According to LDA, tetragonal MgCdO2 (magnesium cadmium oxide) (#129) has a formation enthalpy of -1.93 eV per atom.
At the PBE level, tetragonal Ba2HfS4 (barium hafnium sulfide) (#139) (under biaxial strain of +1.5% in the (100) plane) shows an average volume per atom of 28.4 Å^3/atom.
At the r2SCAN level, WTiCSi (R3m) shows a formation enthalpy of -0.35 eV per atom.
According to TASK, orthorhombic SiGeO4 (#65) has a calculated minimum direct energy gap of 4.763 eV.
In the lab, unstrained Mg2SiO4 (forsterite, Pnma) shows an optical gap of 7.5 eV (single crystal, onset of absorption, possibly excitonic, band gap may be higher, optical transmission). According to PBEsol, spinel magnesium orthosilicate (uniaxial [110] strain of -2.4%, laterally clamped) has a calculated bandgap of 5.05 eV.
At the r2SCAN level, hexagonal GeZn2O3 (#186) shows a hole effective mass m_h* harmonically averaged over directions of 0.793 mₑ.
At the PBEsol level, monoclinic NaInI2O6 (#7) (+1.5% (001) biaxial strain, out-of-plane dimension fixed) (remark: doubtful) shows a conduction-band effective mass of 1.20 mₑ.
According to PBE, TiSiSe4 (P2) has a conduction-band effective mass of 0.84 mₑ.
According to LAK, hexagonal intermetallic BeAl (#187) (pressurized to 12 GPa) has an electronic DOS in a window of about ±0.2 eV centered on the Fermi energy of 0.353 states/eV per atom and an average Fermi velocity of 12.54 10⁵ m/s.
According to PBEsol, Cu2InAlTe4 (I-4) (+2.4% uniaxial strain along [110]) has a conduction-band effective mass of 0.06 mₑ.
At the PBEsol level, HfVP2 (Imm2) shows an electronic DOS in a window of about ±0.2 eV centered on the Fermi energy of 0.881 states/eV per atom, an average Fermi velocity of 2.059 10⁵ m/s and a largest local spin magnetic moment μ_spin of 0.000 Bohr magnetons.
According to PBEsol, SrMgTi2O6 (Fm-3m) has an average volume per atom of 11.5 Å^3/atom.